DFT results

| Compound | Space group | System | Theory | Remark | Result |
|---|---|---|---|---|---|
| zirconium zinc antimonide (Zr5ZnSb3) | P63/mcm | r²SCAN geometry | HSE06 | - | resistivity–mean free path product for transport along a, constant-λ approximation 31.4 ×10⁻¹⁶ Ω m²; (ρ₀λ)_c, constant mean free path 26.6 ×10⁻¹⁶ Ω m²; ρλ product (constant mean free path, from the direction-averaged conductivity) 29.6 ×10⁻¹⁶ Ω m² |
| surface reaction (CH3)3CNH2(ads) + O(ads) → (CH3)3CNH(ads) + OH(ads) on Mo(110) | - | - | harmonic transition-state theory on r2SCAN+rVV10//rev-vdW-DF2 | the same calculation in rev-vdW-DF2 missed its lab check on barriers | log10 of the site-normalized backward rate constant in s⁻¹ at unit coverages, 300 °C 7.1 |
| an isolated pair of neutral Na and Re atoms | - | lowest electronic state found, head-on collision, by centre-of-mass energy | scalar-relativistic MP2 | not checked against measurements; lacks spin-orbit coupling, which matters here | closest-approach distance at 3 eV 1.987 Å; closest-approach distance at 10 eV 1.582 Å; closest-approach distance at 30 eV 1.285 Å; closest-approach distance at 100 eV 0.991 Å |
| α-cristobalite SiO2(101) surface with 4.9 NH2 groups per nm² | - | reaction N-H* + SiMe3(NMe2) → N-SiMe3* + HNMe2 (SiMe3(NMe2) = (dimethylamino)trimethylsilane), 1.63 nm² of surface per supercell | r2SCAN+rVV10 | the slab has a lower form; the surface is metastable, as it has a lower form | interatomic distance across the newly formed Si–N bond in the relaxed product 1.74 Å |